| compound | space group | functional | result |
|---|---|---|---|
| ReCsSe4 | I41/amd, no. 141 | DFT (PBE) | mass per unit volume 4.300 g/cm^3; average distance from each atom to its closest neighbor 2.572 Å; lattice constant a 7.027 Å; unit-cell parameter c 19.86 Å; mean first-shell distance at the Se site 2.288 Å |
| CoMgPt2O4 | P2/m, no. 10 | DFT (PBEsol) | mass per unit volume 10.62 g/cm^3; average distance from each atom to its closest neighbor 1.913 Å; lattice constant a 4.947 Å; length of lattice vector b 2.839 Å; unit-cell parameter c 6.213 Å; conventional unit-cell parameter β 105.6 degrees |